crystal & symmetry & system & experimental value & theory & remark & result \\
\hline
ordered In$_{0.75}$Ga$_{0.25}$N & P-4m2 & - & - & PET-OMat-S (machine-learned potential) & - & average lattice thermal conductivity at room temperature 58.42 W/(m·K); phonon thermal conductivity perpendicular to the c-axis at room temperature 62.78 W/(m·K); lattice thermal conductivity parallel to c (300 K) 49.71 W/(m·K); directionally averaged lattice thermal conductivity at room temperature without isotope scattering 60.12 W/(m·K) \\
zinc-blende BN & - & - & thermal conductivity = 7.4 W/(cm K) (zinc blende, 300 K, highest experimentally achieved) & DFT-PBEsol & - & average lattice thermal conductivity at room temperature 908.4 W/(m·K); directionally averaged lattice thermal conductivity at room temperature without isotope scattering 1908 W/(m·K) \\
hexagonal LiO & P6$_3$/mmc & under biaxial strain of +1.6% in the (10-10) plane & - & PET-MAD-S 1.6 (machine-learned potential) & - & average lattice thermal conductivity at room temperature 5.267 W/(m·K); phonon thermal conductivity perpendicular to the c-axis at room temperature 5.569 W/(m·K); lattice thermal conductivity parallel to c (300 K) 4.661 W/(m·K); directionally averaged lattice thermal conductivity at room temperature without isotope scattering 5.317 W/(m·K) \\
NiAs-type MgSe & P6$_3$/mmc & under biaxial strain of -1.5% in the (0001) plane & - & PET-OMAD-S+D3(BJ) (machine-learned potential) & - & average lattice thermal conductivity at room temperature 8.040 W/(m·K); phonon thermal conductivity perpendicular to the c-axis at room temperature 7.049 W/(m·K); lattice thermal conductivity parallel to c (300 K) 10.02 W/(m·K); directionally averaged lattice thermal conductivity at room temperature without isotope scattering 8.389 W/(m·K) \\
InAl3P3As & Amm2 & at 1 GPa & - & PET-OMat-S (machine-learned potential) & - & average lattice thermal conductivity at room temperature 23.36 W/(m·K); directionally averaged lattice thermal conductivity at room temperature without isotope scattering 23.39 W/(m·K) \\
ordered Hg$_{0.75}$Zn$_{0.25}$S & P-43m & - & - & DFT-PBEsol & doubtful & average lattice thermal conductivity at room temperature 1.289 W/(m·K); directionally averaged lattice thermal conductivity at room temperature without isotope scattering 1.297 W/(m·K) \\
α-B$_6$O & - & P = 2 GPa & - & PET-MAD-S 1.6 (machine-learned potential) & - & average lattice thermal conductivity at room temperature 146.6 W/(m·K); phonon thermal conductivity perpendicular to the c-axis at room temperature 159.9 W/(m·K); lattice thermal conductivity parallel to c (300 K) 120.2 W/(m·K); directionally averaged lattice thermal conductivity at room temperature without isotope scattering 167.1 W/(m·K) \\
CdNaCsS$_2$ & P3m1 & - & - & DFT-r2SCAN & - & average lattice thermal conductivity at room temperature 1.661 W/(m·K); phonon thermal conductivity perpendicular to the c-axis at room temperature 1.689 W/(m·K); lattice thermal conductivity parallel to c (300 K) 1.607 W/(m·K); directionally averaged lattice thermal conductivity at room temperature without isotope scattering 1.665 W/(m·K) \\